Formula & Case & Theory & ΔE_mix vs. isostructural 2D WMo2S3Se3 and 2D WRe2S3Se3 [meV/atom] \\
\hline
WReMoS3Se3 & sheet & MACE-MPA-0 (machine-learned potential) & 6.277 \\